DFT results

| Compound | Symmetry | Method | Average interband dielectric loss factor ε″ over the 800–2500 nm band |
|---|---|---|---|
| Zr3Ir2Sn3 | P-62m | DFT-r2SCAN | 43 |